Computed values

compound	symmetry	theory	ΔE_f [eV per atom]	measured
KNa5O3	P4/nmm	r2SCAN	-1.32	-
Ga10Lu5O24Sc	I4_122	r2SCAN	-2.77	-
pyrochlore O7Sn2Tm2	-	r2SCAN	-2.88	-
Hf4Re3W9Y2	P-3m1	PBE	-0.14	-
rock-salt MgSe	-	r2SCAN	-1.46	formation enthalpy = -272 kJ/mol (NaCl type (B1), 298 K)
BRe3	C2/m	PBEsol	-0.23	-
Pb3Te4	R-3m	r2SCAN	-0.29	-
CO5Sr3	Pnma	r2SCAN	-2.62	-
double perovskite AlO6Sr2Ta	-	r2SCAN	-3.37	-
Ge2LaNiZn	I4mm	r2SCAN	-0.60	-
Br2HLa	P6_3/mmc	r2SCAN+D3	-1.84	-
O5PTa	Cc	r2SCAN	-2.79	-